Computed values

Hf2Fe3Ge in R-3m; r2SCAN; absolute local spin moment on Hf including SOC 0.49 μ_B; absolute local spin moment on Fe including SOC 2.16 μ_B; total spin moment (SOC included) 4.45 μB per formula unit
HgReF6 in P-1; r2SCAN+rVV10; absolute local spin moment on Hg including SOC 0.22 μ_B; absolute local spin moment on Re including SOC 0.68 μ_B; total spin moment (SOC included) 0.95 μB per formula unit
CsCdPuTe3 in Cmcm; r2SCAN+rVV10; absolute local spin moment on Pu including SOC 4.82 μ_B; total spin moment (SOC included) 4.87 μB per formula unit
K3Pb2US6 in C2/m; r2SCAN+rVV10; absolute local spin moment on U including SOC 1.10 μ_B; total spin moment (SOC included) 0.93 μB per formula unit
Cs2HgTaBr6 in Pmmn; r2SCAN+rVV10; absolute local spin moment on Ta including SOC 0.59 μ_B
Ag2PbAuCl8 in P2/m; r2SCAN+rVV10; absolute local spin moment on Ag including SOC 0.19 μ_B; total spin moment (SOC included) 1.04 μB per formula unit
CaBiFeO5 in P21/c; r2SCAN+U; absolute local spin moment on Fe including SOC 3.83 μ_B
Fr2NaNpCl6 in Fm-3m; r2SCAN+rVV10; absolute local spin moment on Np including SOC 3.54 μ_B; total spin moment (SOC included) 3.88 μB per formula unit
Rb2Pu3IrO12 in C2; r2SCAN; absolute local spin moment on Ir including SOC 0.44 μ_B; absolute local spin moment on O including SOC 0.13 μ_B; total spin moment (SOC included) 4.75 μB per formula unit
EuSnP in P4/nmm; r2SCAN+rVV10; absolute local spin moment on Eu including SOC 6.62 μ_B; total spin moment (SOC included) 6.66 μB per formula unit
TlBiVBr6 in P-31c; r2SCAN+U+rVV10; absolute local spin moment on V including SOC 2.58 μ_B
Cm2SeF4 in R-3m; r2SCAN; magnitude of the Cm spin magnetic moment with spin-orbit coupling 6.29 μ_B
Pa2I8Cl in C2/m; r2SCAN+rVV10; absolute local spin moment on Pa including SOC 0.38 μ_B; total spin moment (SOC included) 0.82 μB per formula unit
Pb2CdRuO6 in P21/c; r2SCAN; absolute local spin moment on Ru including SOC 1.20 μ_B; total spin moment (SOC included) 1.99 μB per formula unit
Fe2Pt5 in C2/c; r2SCAN; absolute local spin moment on Fe including SOC 3.42 μ_B; total spin moment (SOC included) 8.33 μB per formula unit
Na2UBr6 in P-3m1; r2SCAN+U; absolute local spin moment on U including SOC 1.84 μ_B; total spin moment (SOC included) 1.90 μB per formula unit